Calculated properties

Mo(110)-(2×1) with 0.5 ML of O in threefold hollow sites, C atom (bonded to 3 H and Ga, and to Mo of the surface) of intact adsorbed GaMe3, θ = 0.89 nm⁻² | r2SCAN on r2SCAN+rVV10 geometries (remark: at best metastable, as a reacted form is lower) | Bader charge of C (ground state) -0.55 e | Bader charge of C (with the core hole, counting its charge) -1.26 e | adsorbate's gain of Bader electrons with the core hole (which overstates the charge transfer) 0.47
hydroxylated monoclinic HfO$_{2}$($\bar{1}$11) surface (2.3 terminal OH/nm², 2.3 bridging OH/nm²), C atom (in C13H17HfO; bonded to 3 C and Hf; one of 2 alike) of the adsorbed product of the step O-H* + Hf(MeCp)2Me(OMe) → O-Hf(MeCp)2(OMe)* + CH4, θ = 0.76 nm⁻² | r2SCAN on r2SCAN+rVV10 geometries (remark: the product may have lower forms) | Bader charge of C (ground state) -0.13 e | Bader charge of C (with the core hole, counting its charge) -1.27 e | adsorbate's gain of Bader electrons with the core hole (which overstates the charge transfer) 0.15 | range of the initial-state C 1s shifts over the like atoms (highest less lowest) 0.07 eV
amorphous SiO$_{2}$ bearing 4.1 OH groups per square nanometer, C atom (in C4H11OSi; bonded to 3 H and C) of the adsorbed product of the step O-H* + SiMe3(OEt) → O-SiMe2(OEt)* + CH4, θ = 0.69 nm⁻² | r2SCAN on r2SCAN+rVV10 geometries (remark: one small patch, and a learned potential made the glass; the surface is metastable, as it has a lower form; the product may have lower forms) | Bader charge of C (ground state) 0.03 e | Bader charge of C (with the core hole, counting its charge) -1.10 e | adsorbate's gain of Bader electrons with the core hole (which overstates the charge transfer) 0.05
clean Ru(0001), C atom (bonded to 3 H and N) of intact adsorbed MeNH2, θ = 0.99 nm⁻² | r2SCAN on r2SCAN+rVV10 geometries | Bader charge of C (ground state) 0.31 e | Bader charge of C (with the core hole, counting its charge) -0.82 e | adsorbate's gain of Bader electrons with the core hole (which overstates the charge transfer) 0.41
bare (0001) surface of α-Al$_{2}$O$_{3}$, C atom (bonded to H and 2 C; one of 5 alike) of intact adsorbed MgCp2, θ = 0.73 nm⁻² | r2SCAN on r2SCAN+rVV10 geometries (remark: partly dissociated, with a bond stretched by over 18%) | Bader charge of C (ground state) -0.06 e | Bader charge of C (with the core hole, counting its charge) -1.22 e | adsorbate's gain of Bader electrons with the core hole (which overstates the charge transfer) 0.11 | range of the initial-state C 1s shifts over the like atoms (highest less lowest) 0.48 eV